We ran ωB97X-D3(BJ) on the ligand-exchange pathway from HfHCl₃ + BH₃ to HfH₂Cl₂ + BH₂Cl in the gas phase and found that its Hf-H distance (new bond in the first product) is 1.84 Å, its Hf-H Mayer bond order (new bond in the first product) is 0.97 and its Hirshfeld charge on the Hf in the first product is 0.69 e.